Calculated properties

[MACE-MPA-0 (machine-learned potential)] Al₃S₄ (C2/m, monoclinic): shear modulus (Hill average) = 37.26 GPa, Young's modulus (Hill average) = 93.44 GPa, Poisson's ratio (Hill average) = 0.254, longitudinal speed of sound in a polycrystal = 6.266 km/s, transverse speed of sound in a polycrystal = 3.599 km/s, elastic Debye temperature = 460.6 K
[r2SCAN+rVV10] Si₂CN₄ (Aea2, orthorhombic), uniaxial strain ε = -1% along [010]: theoretical smallest direct gap = 4.961 eV